Calculated properties

Calculations on the (11-20) surface of calcium magnesium zinc arsenide (CaMgZnAs2) (space group P3m1, No. 156) with r2SCAN meta-GGA yield a specific surface energy of 0.8 J/m^2.
Calculations on ordered Hf0.5Zr0.5N (space group P63/mmc, No. 194) with r2SCAN meta-GGA yield a net magnetic moment μ of 0.0 μ_B/atom.
Calculations on ruthenium gallium germanide (Ru3GaGe2) (space group Cmmm, No. 65) with r2SCAN meta-GGA yield a bulk modulus K of 232 GPa.
Calculations on Y2Be2SiO7 (space group P21, No. 4) with r2SCAN meta-GGA yield a shear modulus of 93 GPa and a modulus of elasticity in tension of 235 GPa.
With r2SCAN meta-GGA, we obtain for Y3O3TeI (space group P4/nmm) a shear modulus of 27 GPa and a modulus of elasticity in tension of 66 GPa.
With r2SCAN meta-GGA, we obtain for intermetallic Ta4Zn (space group P21/m, No. 11) a bulk modulus K of 179 GPa.
Calculations on calcium neodymium aluminum oxide (CaNdAlO4) (space group P4/nmm, No. 129) with HSE06 hybrid DFT yield a volume of 12 Å^3/atom.
With r2SCAN meta-GGA, we obtain for intermetallic ZrMnAl (space group Cmcm, No. 63) a bulk modulus K of 99 GPa.
Calculations on fluorine substituting for oxygen (FO) in zinc beryllium oxide (ZnBeO2) (space group Pna21, No. 33) with a hydrogen-like model (on r²SCAN's band mass) (remark: a hydrogen-like estimate) yield a dopant donor ionisation energy from the conduction-band edge calculated with HSE06 of 0.08 eV and an ionisation energy of the defect's deepest level with respect to the nearer band edge (HSE06) of 0.08 eV.
With r2SCAN meta-GGA, we obtain for CsKYSc8Zr5N16 (space group P2/m) a volume of 13 Å^3/atom.
With r2SCAN meta-GGA, we obtain for GeTa2V7S18 (space group P-3m1) (remark: the magnetic order is undecided) a net magnetic moment μ of 0.2 μ_B/atom.
With RPBE, we obtain for intermetallic MgPd4(151) surface (space group Cmmm, No. 65) an Ead of H using RPBE of -0.46 eV, an Ead of O using RPBE of 1.10 eV and a ΔE_H* − ΔE_O* (RPBE) of -1.56 eV.
With r2SCAN meta-GGA, we obtain for wollastonite (monocalcium silicate) (space group P-1, No. 2) a shear modulus of 51 GPa and a modulus of elasticity in tension of 131 GPa.
With r2SCAN meta-GGA, we obtain for nickel thorium oxide (Ni2Th7O12) (space group Cmmm, No. 65) (remark: the magnetic order is undecided) a net magnetic moment μ of 0.0 μ_B/atom.
With r²SCAN+rVV10, we obtain for Li3TaTe4 (space group I-42m) a volume of 32 Å^3/atom.
With r2SCAN meta-GGA, we obtain for Sr3AsBr3(110) surface (space group Pm-3m, No. 221) a specific surface energy of 0.5 J/m^2.